Simulation summary

r2SCAN meta-GGA predicts that Cs2AgCuBr6 (I4/mmm) (+3% biaxial strain in the (001) plane, other dimensions held) has a calculated smallest valence-to-conduction band gap at the same k-point of 0.291 eV. DD-r2SCANH predicts that C28H20N2O4 (C2/c, #15) has a calculated smallest valence-to-conduction band gap at the same k-point of 2.762 eV. r2SCAN meta-GGA gives Y2O2Te (I4/mmm) a calculated smallest valence-to-conduction band gap at the same k-point of 2.772 eV. HSE06+D3 predicts that C6H3F3 (C2/c) has a calculated smallest valence-to-conduction band gap at the same k-point of 5.774 eV. TPSSh gives potassium fluorozirconate (P-62m, #189) a calculated smallest valence-to-conduction band gap at the same k-point of 8.156 eV. HSE12 gives ZnHg2MgTe4 (P-4m2, #115) a calculated smallest valence-to-conduction band gap at the same k-point of 1.438 eV. M06-SX predicts that SnAg2BaSe4 (I-42m, #121) has a calculated smallest valence-to-conduction band gap at the same k-point of 1.855 eV. r2SCAN meta-GGA predicts that CdLi2GeSe2Te2 (Fmm2, #42) has a calculated smallest valence-to-conduction band gap at the same k-point of 0.900 eV.